Simulation summary

Calculations on a palladium substitutional on silicon in 3C-CSi with DD-RSH-CAM yield a highest stable charge of 2 e and a lowest stable charge of -1 e.
Calculations on La on Mo's site in 2H-MoSe2 (P63/mmc) with HSE06 (remark: not checked against measurements) yield a highest stable charge of 0.00 e.
Calculations on a rhodium substitutional on gallium in CuAu-ordered Ga₀.₅Al₀.₅As (P4̄m2) (ordered alloy) with r²SCAN with HSE06 band edges (remark: a charge may not be stable) yield a highest stable charge of 2 e and a lowest stable charge of -2 e.
With HSE06, we obtain for a hydrogen substitutional on nitrogen in β-N₄Si₃ (Wyckoff position 2c, coordinated by 3 Si at an average distance of 1.73 Å) a highest stable charge of 2 e and a lowest stable charge of -2 e.
Calculations on zinc in an interstitial position in hexagonal InN with r²SCAN with HSE06 band edges (remark: a further charge may be stable; a lower state may be missing; this method missed its lab check) yield a highest stable charge of 2 e and a lowest stable charge of 0.00 e.
With r²SCAN with HSE06 band edges, we obtain for a titanium substitutional on cerium in ceria (CeO₂) (Fm3̄m) (remark: this method missed its lab check) a highest stable charge of 4 e and a lowest stable charge of 0.00 e.
Calculations on chlorine in an interstitial position in O₂Zr (Pca2₁) with HSE06 (remark: a lower state may be missing; the guest may have taken a host atom's site; a further charge may be stable; this method missed its lab check) yield a highest stable charge of 1 e and a lowest stable charge of -2 e.
Calculations on a vacancy of W in free-standing monolayer WSe2 (2H) under 2% biaxial compression with HSE06 (remark: a charge is only barely stable) yield a highest stable charge of 1 e and a lowest stable charge of -2 e.
With r²SCAN with HSE06 band edges, we obtain for a boron substitutional on oxygen in cubic O₃SrTi a highest stable charge of 5 e and a lowest stable charge of 0.00 e.
With HSE06, we obtain for zinc in an interstitial position in alpha-Ge (remark: a charge may not be stable; a lower state may be missing; this method missed its lab check) a highest stable charge of 2 e.
With r²SCAN with HSE06 band edges, we obtain for a lead substitutional on hafnium in monoclinic HfO₂ (P2₁/c) (remark: a further charge may be stable) a highest stable charge of 0.00 e and a lowest stable charge of -2 e.
With DD-RSH-CAM, we obtain for a hafnium substitutional on arsenic in As₂Se₃ (C2/m) (Wyckoff position 4i, 6-fold coordinated by Se, average bond length 2.68 Å) (remark: this method missed its lab check) a highest stable charge of 1 e and a lowest stable charge of -1 e.